First-principles data

The reaction [C2H6N]* + MoCl5 → Cl* + [C2H6N]MoCl4 at a full inhibitor layer of (dimethylamino)trimethylsilane (bound by SiMe3(NMe2) + F* → C2H6N* + SiC3H9F; 2.5 per nm²) on a-HfO₂ surface covered with fluorine at 6.7 atoms/nm² (simulation cell cross-section 1.19 nm²) was studied in rev-vdW-DF2//r2SCAN+rVV10 (remark: not checked against measurements; in the adsorbed product the ligand only bridges to the surface; one patch of a glass that a learned potential made; other bonds change too; the slab has a lower form), where its reaction energy to the adsorbed products, relative to the separated reactants equals -1.58 eV.